Simulation summary

| formula | space group | system | method | remark | substitution energy [eV] |
|---|---|---|---|---|---|
| InPdPtY | F4̄3m, no. 216 | copper substitutional on platinum (Cu(Pt)), 1 in 8 | r2SCAN+SOC | doubtful: it includes the strain energy of another functional's geometry | 1.4 |